PBE predicts that a 2D sheet of S6Sn2Ti (+2.25% in-plane biaxial strain) (remark: doubtful: the k-points may have missed a band edge, or a crossing of bands) has an electron effective mass of 0.97 m_e.